* isolated Ta adatom on Au(111) under 1.5% biaxial compressive strain: r2SCAN+rVV10 energy in the hcp hollow less that in the fcc hollow -0.008 eV